LAK on r2SCAN geometries gives an O atom (bonded to 1 In and 2 Ga at 1.86 to 2.09 Å) in amorphous InGaZnO4 quenched at 270 K/ps (defect-free, quenched sample 3) (remark: such values missed their lab check; a learned potential made the glass) a C_Q (e²qQ/h) of ¹⁷O of 5.29 MHz.